{"formula": "AsS2 (100) [P2_1] deposited on dicalcium stannide (001) [Pnma]", "xc": "r²SCAN+rVV10", "work per unit area to separate the interface into two free surfaces [J m⁻²]": 1.64, "shortest nearest-neighbor distance across the interface [angstrom]": 2.50, "potential step due to the interface dipole [eV]": 1.57}
{"formula": "antimony telluride (0001) [R-3m] deposited on beryllium selenide (110) [F-43m]", "xc": "r²SCAN+rVV10", "work per unit area to separate the interface into two free surfaces [J m⁻²]": 0.241, "shortest nearest-neighbor distance across the interface [angstrom]": 3.76, "potential step due to the interface dipole [eV]": -0.0320}
{"formula": "bismuth oxide (010) [P2_1/c] grown on zinc sulfide (110) [F-43m]", "xc": "r²SCAN+rVV10 with HSE06 band edges", "valence band offset ΔEv (positive if lower in ZnS) [eV]": -0.169, "conduction band offset ΔEc (positive if lower in ZnS) [eV]": -0.512}
{"formula": "cadmium fluoride (111) [Fm-3m] deposited on silicon (111) [Fd-3m], lattice match 3", "xc": "r²SCAN+rVV10", "shortest nearest-neighbor distance across the interface [angstrom]": 1.68}
{"formula": "zinc (0001)/sodium fluoride (001)", "xc": "r²SCAN+rVV10 with HSE06 band edges", "Schottky barrier Φn [eV]": 3.65}
{"formula": "neodymium aluminate (0001) [R-3c] grown on titanium dioxide (101) [P4_2/mnm]", "xc": "r²SCAN+rVV10 with HSE06 band edges", "remark": "4f levels left out", "valence band offset ΔEv (positive if lower in TiO2) [eV]": -0.731, "conduction band offset ΔEc (positive if lower in TiO2) [eV]": 1.57}
{"formula": "calcium fluoride (110) [Fm-3m] deposited on zinc selenide (110) [F-43m]", "xc": "r²SCAN+rVV10", "work per unit area to separate the interface into two free surfaces [J m⁻²]": 0.720, "shortest nearest-neighbor distance across the interface [angstrom]": 2.05, "potential step due to the interface dipole [eV]": -1.99}
{"formula": "junction between In0.75Ga0.25As0.4375P0.5625 and indium phosphide on a (001) In0.75Ga0.25As0.4375P0.5625 substrate", "xc": "HSE06 + spin-orbit coupling", "conduction band offset ΔEc (positive if lower in In0.75Ga0.25As0.4375P0.5625) [eV]": 0.151, "valence band offset ΔEv (positive if lower in InP) [eV]": 0.203, "calculated Eg(In0.75Ga0.25As0.4375P0.5625) [eV]": 1.04, "calculated Eg(InP) [eV]": 1.39}
{"formula": "gold (111) [Fm-3m]/zirconium molybdate (20-1) [C2/c] stack", "xc": "r²SCAN+rVV10 with HSE06 band edges", "remark": "this method failed a lab check: a barrier's change between two metals on one substrate", "Schottky barrier Φn [eV]": 0.501, "Schottky barrier Φp [eV]": 3.83}
{"formula": "BaCu2Ge", "sg": "Pmmn", "case": "(101) surface", "xc": "r2SCAN", "surface energy [J m⁻²]": 0.73}
{"formula": "sodium (110) [Im-3m] deposited on hafnium diboride (10-11) [P6/mmm]", "xc": "r²SCAN+rVV10", "work per unit area to separate the interface into two free surfaces [J m⁻²]": 1.31, "shortest nearest-neighbor distance across the interface [angstrom]": 2.66, "contact potential difference (CPD) [eV]": -1.46}
{"formula": "dihafnium sulfide (0001) [P6_3/mmc] deposited on calcium hydride iodide (001) [P4/nmm]", "xc": "r²SCAN+rVV10", "shortest nearest-neighbor distance across the interface [angstrom]": 3.02, "potential step due to the interface dipole [eV]": 1.07}